| Compound | System | Functional | Remark | Result |
|---|---|---|---|---|
| Si₄O₅N₂ on (001) silicon | model's only Si atom bonded to three N and one Si in the Si in a stack | PBEsol on HSE06 geometries | atoms' shifts narrowly missed their lab check; one small model of the interface; the frozen core made Si's shifts 12% too large in test molecules | initial-state Si 2p binding-energy shift (relative to the mean line inside the Si) 1.38 eV |
| amorphous SiO2 between W(110) electrodes with 1.8 more O per nm² | model's only Si atom bonded to three O and one W in the amorphous SiO2 in a stack | PBEsol on r²SCAN geometries | atoms' shifts narrowly missed their lab check; one small model of the interface; the stack has a lower, rebuilt form; the shift's zero is unsure by a few tenths of an eV; the frozen core made Si's shifts 12% too large in test molecules | initial-state Si 2p binding-energy shift (relative to the mean line 3 to 5.5 Å from the metal in the amorphous SiO2) -0.75 eV |